First-principles data

## Hf2Sn2PtS10 (P-3m1)
PBEsol results
hole effective mass m_h* harmonically averaged over directions: 1.552 mₑ

## LaH2Br (R-3m)
rev-vdW-DF2 results
hole effective mass m_h* harmonically averaged over directions: 0.605 mₑ

## Na2InBiI6 (R3)
TASK results
hole effective mass m_h* harmonically averaged over directions: 0.513 mₑ

## Ca2ScNbO6 (Fm-3m)
r²SCAN results
remark: doubtful
hole effective mass m_h* harmonically averaged over directions: 1.298 mₑ

## Na6S2Se (I4/mmm)
HISS results
remark: doubtful
hole effective mass m_h* harmonically averaged over directions: 1.662 mₑ

## ScAuO2 (P6_3/mmc)
LAK results
hole effective mass m_h* harmonically averaged over directions: 0.629 mₑ

## Na2CaO2 (P-3m1)
PBEsol results
remark: doubtful
hole effective mass m_h* harmonically averaged over directions: 1.887 mₑ

## Ge2SeTe (R3m)
HLE17 results
hole effective mass m_h* harmonically averaged over directions: 0.463 mₑ